Simulation summary

gaseous SnMe2(NH2)2, name: diamidodimethyltin
functional: CCSD(T)//ωB97X-D3(BJ)
remark: not checked against measurements; the ion is at best metastable
EA (adiabatic): -0.33 eV
vertical electron detachment energy of the anion: 0.81 eV

H-covered TiN(100) at a coverage of 22.4 H atoms/nm², starting from the clean surface, removal of one surface atom as NH3(g), 0.71 nm² surface cell
functional: r2SCAN+rVV10
remark: not checked against measurements; a rebuilt layer, which a real surface needn't reach; an upper bound
minimum removal energy over the sites sampled, any ligands coming from the surface: 1.19 eV

monoclinic InGaZnO$_{4}$ (P2/m, #10), F$_{\mathrm{i}}$–F$_{\mathrm{i}}$, chemically ordered cations, lowest-energy relaxed structure in each charge state
functional: HSE06 hybrid DFT
remark: not checked against measurements
CTL (0/-2) referenced to the valence band edge, cell volume changed hydrostatically by -1.5%: 1.950 eV
CTL (0/-2) referenced to the valence band edge, cell volume changed hydrostatically by +1.5%: 2.022 eV
thermodynamic transition level ε(0/-2) relative to the valence band maximum under -2% biaxial strain in the (001) plane: 2.108 eV
thermodynamic transition level ε(0/-2) relative to the valence band maximum under +2% biaxial strain in the (001) plane: 1.834 eV
ε(0/-2) − E$_{VBM}$ under [100] uniaxial stress at -1% strain: 2.014 eV
ε(0/-2) − E$_{VBM}$ under [100] uniaxial stress at +1% strain: 1.967 eV

the reactant complex of the gas-phase ligand exchange SiHCl3 + AlI3 → SiHCl2I + AlClI2, singlet
functional: ωB97M-V//ωB97X-D3(BJ)
remark: not checked against measurements
298 K enthalpy referenced to the isolated reactants: -29.8 kJ mol⁻¹

Cl replacing Si at the coincidence-lattice interface between Ru(0001) and Si-terminated CoSi$_{2}$(111), one solute atom per 0.86 nm², with Ru strained 2% and 2% to fit a 7:13 surface-cell match at 5.2° rotation
functional: RPBE
remark: not checked against measurements; an idealized interface, with no sites tried inside the Ru
energy change on moving the solute from a substitutional site in bulk CoSi$_{2}$ to the most stable segregation site: -0.29 eV

3C-SiC (F$\bar{4}$3m, #216), point defect Ga$_{\mathrm{C}}$, defect charge -1, concentration 1e20 cm⁻³, carrier-phonon scattering not included
functional: HSE06 (partly with r2SCAN force constants) + T-matrix and Boltzmann transport
remark: the same calculation in r2SCAN missed its lab check on dopants that give free carriers; the defect's scattering is probably a little low
mean inverse phonon lifetime at 2 THz from defect-induced force-constant changes alone: 0.13 ns⁻¹
mean inverse phonon lifetime at 3 THz from defect-induced force-constant changes alone: 0.71 ns⁻¹
mean inverse phonon lifetime at 4 THz from defect-induced force-constant changes alone: 2.7 ns⁻¹
mean inverse phonon lifetime at 6 THz from defect-induced force-constant changes alone: 27 ns⁻¹
mean inverse phonon lifetime at 8 THz from defect-induced force-constant changes alone: 190 ns⁻¹
mean inverse phonon lifetime at 12 THz from defect-induced force-constant changes alone: 110 ns⁻¹

beta-Si$_{3}$N$_{4}$ (P6$_{3}$/m, #176), point defect Cr$_{\mathrm{Si}}$, spin state with total moment 1 μB for defect charge +1 and 2 μB for defect charge 0
functional: HSE06 hybrid DFT
remark: such values missed their lab check
Franck–Condon relaxation energy in charge state +1 after a vertical transition from charge state 0: 0.64 eV
HR factor, q = +1, starting at the q = 0 geometry: 7.5
ħΩ (charge +1, +1/0 configuration coordinate): 74 meV
Franck–Condon relaxation energy in charge state 0 after a vertical transition from charge state +1: 0.70 eV
HR factor, q = 0, starting at the q = +1 geometry: 8.1
ħΩ (charge 0, +1/0 configuration coordinate): 76 meV

bond scission in adsorbed NHNH to give 2 NH* on Mo(321)
functional: r2SCAN+rVV10//rev-vdW-DF2
remark: not checked against measurements
ΔE$_{rxn}$ (species adsorbed separately): -2.60 eV